{"formula": "amorphous InGaZnO4 with 6.9 OH per nm²", "case": "band of the antisymmetric C-H stretch of CH3 bonded to Al (4 modes per cell) at the reacting site after the step O-H* + AlMe3 → O-AlMe2* + CH4, 1.2 nm² cell", "xc": "DFT (PBEsol)", "remark": "not checked against measurements; one small patch, and a learned potential made the glass; the product may have lower forms", "integrated IR absorption intensity per cell, polarised along the surface normal [km/mol]": 12}
{"formula": "Pt2Al3", "sg": "P-3m1", "case": "substrate-free layer, 1.06 nm thick, parallel to the (01-12) plane, 15-layer slab at 300 K, current in the [2-1-10] direction, from site projections within atomic spheres", "xc": "r2SCAN meta-GGA", "ballistic conductance projected onto layer 1 from the top (Al), normalised to the total [%]": 1.8, "ballistic conductance projected onto layer 2 from the top (Al + Pt), normalized to the total [%]": 19.1, "ballistic conductance projected onto layer 3 from the top (Al), normalised to the total [%]": 2.1, "ballistic conductance projected onto layer 4 from the top (Al), normalised to the total [%]": 1.2, "ballistic conductance projected onto layer 5 from the top (Al + Pt), normalized to the total [%]": 15.8, "ballistic conductance projected onto layer 6 from the top (Al), normalised to the total [%]": 1.1}
{"formula": "orthorhombic Pca2_1 Hf0.5Zr0.5O2:La (6.25% of cation sites) with compensating vacancies on 1.56% and additional uncompensated vacancies on 1.56% of the O sites", "case": "zero external stress, single Hf15Zr15La2O62 SQS cell, concerted ferroelectric switching via tetragonal geometry", "xc": "r2SCAN meta-GGA", "remark": "not checked against measurements; an electronic state is unsure", "energy of the switched state relative to the initial state, with the dopant sites unchanged [meV per formula unit]": 48.7}
{"formula": "reaction AlH(CH3)2* → AlH(CH3)* + CH3* on Al/Rh-terminated RhAl(110) precovered with 3.0 CH2CHCH2 per nm²", "case": "cell cross-section 1.01 nm^2", "xc": "r2SCAN+rVV10//rev-vdW-DF2", "remark": "the same calculation in rev-vdW-DF2 missed its lab check on clean surfaces' barriers; the saddle has no imaginary mode on a rigid slab", "barrier height from the adsorbed reactant to the transition state [eV]": 0.97, "transition-state energy relative to the separately adsorbed products [eV]": 0.86, "saddle-point energy with respect to the gaseous reactant [eV]": -1.79}